Computed values

Crystal & Symmetry & Theory & Volume [A^3/atom] \\
\hline
HfNb4C3N2 & R-3m & r²SCAN & 11 \\